First-principles data

Within r2SCAN, tetragonal SrAg₂F₈ (I422, No. 97) is found to have a misfit strain for the best symmetry-preserving match to Ge(001) of 1.6 %, a minimum matching area on Ge(001) within 2% lattice mismatch of 32 Å², an in-plane strain for the best simple symmetry-conserving match to the germanium (001) substrate of 1.6 % and a lattice mismatch strain with Ge(001) at the best simple match of 1.6 %.
Within r2SCAN, tetragonal Hf₆ZrSnO₁₆ (P4̄2m, No. 111) is found to have a misfit strain for the best symmetry-preserving match to Ge(001) of 0.5 %, a minimum matching area on Ge(001) within 2% lattice mismatch of 32 Å², an in-plane strain for the best simple symmetry-conserving match to the germanium (001) substrate of 0.5 % and a lattice mismatch strain with Ge(001) at the best simple match of 0.5 %.